DFT results

C-type O3Y2, Ge dopant on an Y site neighboring a N dopant on an O site, charge +1, C1 symmetry, local vibrational mode: the highest of 4 / DFT (r2SCAN) (remark: its lab check passed, but had no case like this) / harmonic wavenumber: 670 cm^-1 / localised-mode wavenumber in the harmonic approximation for ¹⁵N rather than ¹⁴N on the defect's N site: 665 cm^-1
bare Ru(0001) surface, band of the rock of CH3 bonded to N (mixed with the antisymmetric N-C stretch of CH3 bonded to N; the 3rd highest in wavenumber of 3 such; 2 modes per cell) at the reacting site before the step NMe2* → MeN=CH2* + H* (earlier: NMe2 is adsorbed alone), 1.0 nm² surface cell / r²SCAN+rVV10 (remark: such values missed their lab check in r2SCAN+rVV10) / intensity-weighted mean harmonic frequency: 1051 cm^-1 / harmonic frequency of the deuterated isotopologue (D replacing H): 815 cm^-1
hydroxyl-terminated monoclinic HfO2(-111) with 2.3 terminal and 2.3 bridged OH per nm², band of the Hf-O stretch of OH bonded to two Hf (the lower in wavenumber of 2 such; one mode per cell) at the reacting site before the step O-H* + O-HfCl3* → (O)2HfCl2* + HCl (earlier: HfCl4 binds at O-H and loses Cl as HCl), 1.3 nm² surface cell / rev-vdW-DF2 (remark: such values missed their lab check in r2SCAN+rVV10; less sure, as it couples to atoms that were held) / harmonic wavenumber: 421 cm^-1
clean Si(001)-2×1, band of the scissor of GeH2 bonded to Ge (mixed with the scissor of GeH2 bonded to two Ge; one mode per cell) at the reacting site after the step Ge2H6(g) → Ge2H5* + H* (at the two atoms of one dimer (bare Si and bare Ge)), 2.4 nm² cell / rev-vdW-DF2 (remark: the product may have lower forms) / harmonic wavenumber: 804 cm^-1
rhombohedral perovskite AlLaO3, N dopant on an O site neighboring a N dopant on an O site, charge +2, C1 symmetry, local vibrational mode: the only one, mainly a stretch of N-N / RPBE at r²SCAN's lattice (remark: its lab check passed, but had no case like this) / harmonic wavenumber: 1354 cm^-1
bare Ir(111) surface, loss peak (mostly the Si-H stretch of SiH2 bonded to three Ir; the lower in wavenumber of 2 such) in the infrared difference spectrum (after less before, reacting groups only, field normal to the surface, 20 cm-1 line width) of the step SiH3* → SiH2* + H* (earlier: SiH4 dissociates at its bond to H), 1.0 nm² surface cell / r²SCAN+rVV10 (remark: such values missed their lab check in r2SCAN+rVV10; one H had left the Si atom beforehand, which the equation doesn't show; the product may have lower forms) / harmonic wavenumber: 2116 cm^-1
zincite (OZn), Si dopant on a Zn site neighboring a Sn dopant on a Zn site, charge +2, Cs symmetry, local vibrational mode: the highest of 6, mainly a stretch of O-Si / HSE06 at r²SCAN's lattice (remark: its lab check passed, but had no case like this) / harmonic wavenumber: 924 cm^-1
wurtzite GaN, B dopant on a Ga site neighboring a missing N atom, charge +1, C3v symmetry, local vibrational mode: the 2nd highest of 5, mostly of atoms other than the defect's B / HSE06 at r²SCAN's lattice / harmonic wavenumber: 812 cm^-1